Calculated properties

compound & symmetry & case & method & remark & result \\
\hline
rhombohedral CdCrF$_{6}$ & R-3, #148 & neutral H interstitial, simulation box of 32 atoms & TASK & - & total spin moment m$_{s}$ of the cell 9 μB; largest single-site spin moment (m$_{max}$) 2.498 μB \\
trigonal TiPt$_{3}$S$_{8}$ & P-3m1, #164 & Bi-on-Pt substitution (site 1 of 2), 1 of 12 replaced & PET-OMat-S+D3(BJ) (machine-learned potential) & doubtful: it relaxed to a cell whose proportions differ from the given one's by over 8% & ΔE$_{sub}$ 1.68 eV \\
monoclinic Ca$_{5}$ZnO$_{6}$ (010) surface & C2/m, #12 & 14.9 Å thin film & DFT-HSE06 & - & computed lowest direct bandgap 3.106 eV \\
rhombohedral arsenic tritelluride & - & - & PBEsol+D3(BJ) & - & computed electronic gap between occupied and empty levels 0.178 eV \\
MnFe6Pt2Ni & P4mm & Co substituting for Fe (next to 8 Fe and 4 Ni), 16.7% Co & WC & - & density of states within about 0.4 eV of the Fermi energy 1.077 states/eV per atom; spin polarisation near the Fermi level -26.05 %; total spin moment m$_{s}$ of the cell 14.99 μB; largest single-site spin moment (m$_{max}$) 2.791 μB \\
trigonal TaNbSi$_{3}$C$_{5}$ & P3m1, #156 & - & DFT-PBEsol & - & density of states within about 0.4 eV of the Fermi energy 0.338 states/eV per atom \\
trigonal CdZn$_{2}$S$_{2}$Te & P3m1, #156 & neutral missing S atom (next to 1 Cd and 3 Zn), relative to the pure elements, supercell of 24 atoms & PET-OMAD-S+D3(BJ) (machine-learned potential) & - & E$_{form}$ 3.41 eV \\
orthorhombic HfNiGe (010) surface & Pnma, #62 & 5.7 Å thin film & DFT (LDA) & - & work function φ 4.66 eV \\